Calculated properties

Calculations on Zr2GeS5Te [Cm] with DFT-LDA yield an energy of mixing from Ge3S5Te and Zr3S5Te in the P31m structure of 58.72 meV/atom.